Computed values

Compound	Case	Method	Remark	Result
β-Si3N4(0001) with 6.0 NH2 and 6.0 NH per nm², then modified (NH2 replaced by Br: 0.7 per nm²)	recoil ejection of Br from the surface, kick along the outward normal to the Br atom, which has 1 Br-Si bond to the surface and lies 0.28 Å below the highest atom, 1.50 nm² cell at 0 K, one trajectory after a recoil of 6.064 eV	r2SCAN molecular dynamics	-	elevation of Br relative to its starting height at an elapsed time of 14.8 fs 0.55 Å; elevation of Br relative to its starting height at an elapsed time of 28.3 fs 1.02 Å; elevation of Br relative to its starting height at an elapsed time of 44.8 fs 1.54 Å; elevation of Br relative to its starting height at an elapsed time of 61.3 fs 2.03 Å; elevation of Br relative to its starting height at an elapsed time of 79.3 fs 2.52 Å
initially bare amorphous HfO2, then modified (added HBr: 0.8 per nm²)	recoil ejection of Br from the surface, kick along the outward normal to the Br atom, which has 1 Br-Hf bond to the surface and is outermost, 1.19 nm² cell at 0 K, one trajectory after a recoil of 5.534 eV	r2SCAN molecular dynamics	the fragment may still share charge with the slab where its flight was stopped; a learned potential made the glass	elevation of Br relative to its starting height at an elapsed time of 14.8 fs 0.53 Å; elevation of Br relative to its starting height at an elapsed time of 29.8 fs 1.02 Å; elevation of Br relative to its starting height at an elapsed time of 47.8 fs 1.54 Å; elevation of Br relative to its starting height at an elapsed time of 65.8 fs 2.01 Å; elevation of Br relative to its starting height at an elapsed time of 86.8 fs 2.51 Å; elevation of Br relative to its starting height at an elapsed time of 110.8 fs 3.03 Å